First-principles data

Within r2SCAN with half a core hole, an O atom (of a hydroxyl; neighbours Ga at 1.88 Å (which has 4 O), In at 2.24 Å (6 O), Zn at 2.25 Å (5 O); H at 1.001 Å; 1.0 Å from the defect) at interstitial H (charge +1; as a hydroxyl; nearest metals Ga at 2.3 Å, Ga at 2.7 Å, Zn at 2.7 Å, In at 2.8 Å and Zn at 3.0 Å) in melt-quenched amorphous InGaZnO4 (quench rate 270 K/ps) (broadening width 1 eV, energies corrected to reproduce the experimental peak in ZnO) (remark: such values missed their lab check; a learned potential made the glass) is found to have an O K-edge onset energy (σ = 0.25 Mb) of 533.79 eV, an E_centroid (O K-edge XAS, 528–548 eV) of 540.29 eV, an O K-edge NEXAFS peak position (1st of 3) of 536.0 eV, an O K-edge absorption peak energy (2nd of 3 peaks) of 539.4 eV and an energy of the 3rd of 3 peaks in the O K-edge XAS spectrum of 541.5 eV.
Within r2SCAN with half a core hole, an O atom (neighbours Ga at 1.83 Å (which has 5 O), Ga at 1.96 Å (5 O), In at 2.13 Å (6 O)) in a-In-Ga-O (cation ratio In:Ga = 1:5) (quenched, defect-free, sample ID 7, 1 eV broadening applied, energy calibrant: measured ZnO peak) (remark: such values missed their lab check; a learned potential made the glass) is found to have an O K-edge onset energy (σ = 0.25 Mb) of 532.56 eV, an E_centroid (O K-edge XAS, 528–548 eV) of 539.11 eV, an O K-edge NEXAFS peak position (1st of 3) of 535.3 eV, an O K-edge absorption peak energy (2nd of 3 peaks) of 540.3 eV and an energy of the 3rd of 3 peaks in the O K-edge XAS spectrum of 545.1 eV.
An O atom (neighbours Zn at 2.01 Å (which has 5 O), In at 2.11 Å (5 O), In at 2.17 Å (6 O), In at 2.26 Å (6 O)) in amorphous In-Ga-Zn oxide (In:Ga:Zn = 3:2:1) (defect-free, quenched sample 6, 1 eV broadening, energy scale calibrated to ZnO's measured peak) was studied in r2SCAN with a full core hole (remark: such values missed their lab check; a learned potential made the glass), where its O K-edge onset energy (σ = 0.25 Mb) equals 531.50 eV, its E_centroid (O K-edge XAS, 528–548 eV) equals 538.58 eV, its O K-edge NEXAFS peak position (1st of 3) equals 533.1 eV, its O K-edge absorption peak energy (2nd of 3 peaks) equals 538.1 eV and its energy of the 3rd of 3 peaks in the O K-edge XAS spectrum equals 544.4 eV.
An O atom (neighbours Zn at 1.95 Å (which has 4 O), In at 2.16 Å (5 O), In at 2.17 Å (6 O), In at 2.47 Å (5 O)) in amorphous In-Zn oxide (In:Zn = 5:1) (defect-free, quenched sample 5, 1 eV broadening, energy scale calibrated to ZnO's measured peak) was studied in LAK with a full core hole on r2SCAN geometries (remark: such values missed their lab check; a learned potential made the glass), where its O K-edge onset energy (σ = 0.25 Mb) equals 531.65 eV, its E_centroid (O K-edge XAS, 528–548 eV) equals 538.21 eV, its O K-edge NEXAFS peak position (1st of 3) equals 534.0 eV, its O K-edge absorption peak energy (2nd of 3 peaks) equals 538.5 eV and its energy of the 3rd of 3 peaks in the O K-edge XAS spectrum equals 546.7 eV.
Within r2SCAN with a full core hole, an O atom (neighbours Zn at 1.91 Å (which has 3 O), Zn at 1.98 Å (4 O), Zn at 2.05 Å (4 O), In at 2.27 Å (5 O); 1.65 Å from the defect) at an O vacancy (charge +2; the missing O was bonded to 4 Zn; nearest metals Zn at 1.9 Å, Zn at 2.2 Å, Zn at 2.5 Å, Zn at 2.5 Å and Zn at 3.3 Å) in a-In-Zn-O (cation ratio In:Zn = 1:5) (broadening width 1 eV, energies corrected to reproduce the experimental peak in ZnO) (remark: such values missed their lab check; a learned potential made the glass) is found to have an O K-edge onset energy (σ = 0.25 Mb) of 532.00 eV, an E_centroid (O K-edge XAS, 528–548 eV) of 538.60 eV, an O K-edge NEXAFS peak position (1st of 4) of 533.8 eV, an O K-edge absorption peak energy (2nd of 4 peaks) of 538.7 eV, an energy of the 3rd of 4 peaks in the O K-edge XAS spectrum of 543.9 eV and an O K-edge XAS peak position (4th of 4 peaks) of 546.7 eV.
Within r2SCAN with a full core hole, an O atom (neighbours In at 2.14 Å (which has 5 O), In at 2.17 Å (6 O), In at 2.26 Å (6 O), In at 2.40 Å (6 O)) in a-In-Ga-O (cation ratio In:Ga = 3:1) (quenched, defect-free, sample ID 4, 1 eV broadening applied, energy calibrant: measured ZnO peak) (remark: such values missed their lab check; a learned potential made the glass) is found to have an O K-edge onset energy (σ = 0.25 Mb) of 531.56 eV, an E_centroid (O K-edge XAS, 528–548 eV) of 537.94 eV, an O K-edge NEXAFS peak position (1st of 2) of 533.3 eV and an O K-edge absorption peak energy (2nd of 2 peaks) of 537.2 eV.
An O atom (neighbours Ga at 1.83 Å (which has 4 O), Ga at 1.89 Å (5 O), Ga at 1.98 Å (5 O)) in a-Ga-Zn-O (cation ratio Ga:Zn = 5:1) (quenched configuration 1, free of defects, after an energy-lowering rearrangement, broadening width 1 eV, measured ZnO peak used as the energy calibration standard) was studied in r2SCAN with a full core hole (remark: such values missed their lab check; a learned potential made the glass), where its O K-edge onset energy (σ = 0.25 Mb) equals 533.05 eV, its E_centroid (O K-edge XAS, 528–548 eV) equals 538.88 eV, its O K-edge NEXAFS peak position (1st of 3) equals 534.8 eV, its O K-edge absorption peak energy (2nd of 3 peaks) equals 536.9 eV and its energy of the 3rd of 3 peaks in the O K-edge XAS spectrum equals 540.5 eV.
An O atom (neighbours Ga at 1.83 Å (which has 4 O), Ga at 1.83 Å (4 O), Zn at 2.05 Å (5 O)) in a-Ga-Zn-O (cation ratio Ga:Zn = 1:1) (quenched, defect-free, sample ID 1, 1 eV broadening applied, energy calibrant: measured ZnO peak) was studied in r2SCAN with a full core hole (remark: such values missed their lab check; a learned potential made the glass), where its O K-edge onset energy (σ = 0.25 Mb) equals 532.55 eV, its E_centroid (O K-edge XAS, 528–548 eV) equals 538.70 eV, its O K-edge NEXAFS peak position (1st of 3) equals 535.6 eV, its O K-edge absorption peak energy (2nd of 3 peaks) equals 537.9 eV and its energy of the 3rd of 3 peaks in the O K-edge XAS spectrum equals 541.0 eV.
Within r2SCAN with half a core hole, an O atom (neighbours Zn at 2.04 Å (which has 4 O), In at 2.17 Å (5 O), In at 2.18 Å (5 O), In at 2.50 Å (5 O); 2.21 Å from the defect) at an O vacancy (charge +2; the missing O was bonded to 3 In and 1 Zn; nearest metals Zn at 2.1 Å, In at 2.4 Å, In at 2.5 Å, In at 3.0 Å and Zn at 3.7 Å) in a-In-Zn-O (cation ratio In:Zn = 2:1) (broadening width 1 eV, energies corrected to reproduce the experimental peak in ZnO) (remark: such values missed their lab check; a learned potential made the glass; includes a lasting rearrangement of the glass) is found to have an O K-edge onset energy (σ = 0.25 Mb) of 530.79 eV, an E_centroid (O K-edge XAS, 528–548 eV) of 537.96 eV, an O K-edge NEXAFS peak position (1st of 3) of 532.5 eV, an O K-edge absorption peak energy (2nd of 3 peaks) of 535.0 eV and an energy of the 3rd of 3 peaks in the O K-edge XAS spectrum of 538.1 eV.
Within LAK with a full core hole on r2SCAN geometries, an O atom (neighbours Zn at 1.93 Å (which has 4 O), In at 2.15 Å (6 O), In at 2.17 Å (5 O), In at 2.22 Å (5 O)) in amorphous InGaZnO_x (In/Ga/Zn molar ratio 5/1/3) (quenched, defect-free, sample ID 2, 1 eV broadening applied, energy calibrant: measured ZnO peak) (remark: such values missed their lab check; a learned potential made the glass) is found to have an O K-edge onset energy (σ = 0.25 Mb) of 531.63 eV, an E_centroid (O K-edge XAS, 528–548 eV) of 538.39 eV, an O K-edge NEXAFS peak position (1st of 4) of 533.2 eV, an O K-edge absorption peak energy (2nd of 4 peaks) of 535.0 eV, an energy of the 3rd of 4 peaks in the O K-edge XAS spectrum of 537.5 eV and an O K-edge XAS peak position (4th of 4 peaks) of 539.9 eV.
An O atom (of a hydroxyl; neighbours Zn at 2.03 Å (which has 5 O), Zn at 2.06 Å (4 O), In at 2.33 Å (6 O); H at 0.997 Å; 1.0 Å from the defect) at interstitial H (charge +1; as a hydroxyl; nearest metals Zn at 2.4 Å, In at 2.5 Å, Zn at 2.5 Å, In at 2.6 Å and Zn at 2.7 Å) in amorphous In-Ga-Zn oxide (In:Ga:Zn = 1:1:4) (1 eV broadening, energy scale calibrated to ZnO's measured peak) was studied in r2SCAN with half a core hole (remark: such values missed their lab check; a learned potential made the glass; includes a lasting rearrangement of the glass), where its O K-edge onset energy (σ = 0.25 Mb) equals 533.29 eV, its E_centroid (O K-edge XAS, 528–548 eV) equals 540.00 eV and its O K-edge XAS peak position (only peak) equals 539.9 eV.
An O atom (neighbours Ga at 1.92 Å (which has 4 O), Ga at 1.97 Å (5 O), Ga at 1.98 Å (4 O), In at 2.43 Å (6 O)) in amorphous InGaZnO_x (In/Ga/Zn molar ratio 2/3/1) (quenched, defect-free, sample ID 6, 1 eV broadening applied, energy calibrant: measured ZnO peak) was studied in LAK with a full core hole on r2SCAN geometries (remark: such values missed their lab check; a learned potential made the glass), where its O K-edge onset energy (σ = 0.25 Mb) equals 533.00 eV, its E_centroid (O K-edge XAS, 528–548 eV) equals 538.62 eV, its O K-edge NEXAFS peak position (1st of 2) equals 535.0 eV and its O K-edge absorption peak energy (2nd of 2 peaks) equals 538.9 eV.
Within LAK with a full core hole on r2SCAN geometries, an O atom (neighbours Ga at 1.86 Å (which has 4 O), Zn at 1.95 Å (4 O), Ga at 2.12 Å (5 O), Zn at 2.15 Å (4 O)) in a-Ga-Zn-O (cation ratio Ga:Zn = 1:2) (quenched, defect-free, sample ID 1, 1 eV broadening applied, energy calibrant: measured ZnO peak) (remark: such values missed their lab check; a learned potential made the glass) is found to have an O K-edge onset energy (σ = 0.25 Mb) of 532.50 eV, an E_centroid (O K-edge XAS, 528–548 eV) of 538.93 eV, an O K-edge NEXAFS peak position (1st of 2) of 534.6 eV and an O K-edge absorption peak energy (2nd of 2 peaks) of 541.5 eV.
Within LAK with a full core hole on r2SCAN geometries, an O atom (neighbours Ga at 1.85 Å (which has 4 O), Zn at 1.93 Å (4 O), Zn at 1.93 Å (4 O)) in amorphous Ga-Zn oxide (Ga:Zn = 1:5) (defect-free, quenched sample 4, 1 eV broadening, energy scale calibrated to ZnO's measured peak) (remark: such values missed their lab check; a learned potential made the glass) is found to have an O K-edge onset energy (σ = 0.25 Mb) of 532.00 eV, an E_centroid (O K-edge XAS, 528–548 eV) of 538.51 eV, an O K-edge NEXAFS peak position (1st of 2) of 534.9 eV and an O K-edge absorption peak energy (2nd of 2 peaks) of 537.6 eV.
An O atom (neighbours Ga at 1.83 Å (which has 4 O), Ga at 1.87 Å (5 O), Ga at 2.01 Å (6 O)) in amorphous InGaZnO_x (In/Ga/Zn molar ratio 1/4/1) (quenched, defect-free, sample ID 2, 1 eV broadening applied, energy calibrant: measured ZnO peak) was studied in r2SCAN with half a core hole (remark: such values missed their lab check; a learned potential made the glass), where its O K-edge onset energy (σ = 0.25 Mb) equals 533.21 eV, its E_centroid (O K-edge XAS, 528–548 eV) equals 539.53 eV, its O K-edge NEXAFS peak position (1st of 2) equals 535.8 eV and its O K-edge absorption peak energy (2nd of 2 peaks) equals 540.3 eV.
An O atom (neighbours Ga at 1.79 Å (which has 4 O), Ga at 1.82 Å (4 O), Zn at 2.10 Å (5 O); 3.01 Å from the defect) at an O vacancy (charge +2; the missing O was bonded to 3 Ga; nearest metals Ga at 2.0 Å, Ga at 2.5 Å, Ga at 3.1 Å, Ga at 3.5 Å and Ga at 3.5 Å) in a-Ga-Zn-O (cation ratio Ga:Zn = 2:1) (broadening width 1 eV, energies corrected to reproduce the experimental peak in ZnO) was studied in LAK with a full core hole on r2SCAN geometries (remark: such values missed their lab check; a learned potential made the glass), where its O K-edge onset energy (σ = 0.25 Mb) equals 532.16 eV, its E_centroid (O K-edge XAS, 528–548 eV) equals 538.51 eV, its O K-edge NEXAFS peak position (1st of 3) equals 534.6 eV, its O K-edge absorption peak energy (2nd of 3 peaks) equals 539.4 eV and its energy of the 3rd of 3 peaks in the O K-edge XAS spectrum equals 544.8 eV.
Within r2SCAN with a full core hole, an O atom (neighbours Ga at 1.95 Å (which has 5 O), Zn at 1.97 Å (4 O), In at 2.17 Å (6 O), In at 2.43 Å (6 O)) in amorphous InGaZnO_x (In/Ga/Zn molar ratio 3/1/2) (quenched, defect-free, sample ID 2, 1 eV broadening applied, energy calibrant: measured ZnO peak) (remark: such values missed their lab check; a learned potential made the glass) is found to have an O K-edge onset energy (σ = 0.25 Mb) of 532.09 eV, an E_centroid (O K-edge XAS, 528–548 eV) of 538.27 eV, an O K-edge NEXAFS peak position (1st of 5) of 533.3 eV, an O K-edge absorption peak energy (2nd of 5 peaks) of 534.7 eV, an energy of the 3rd of 5 peaks in the O K-edge XAS spectrum of 536.9 eV and an O K-edge XAS peak position (4th of 5 peaks) of 539.9 eV.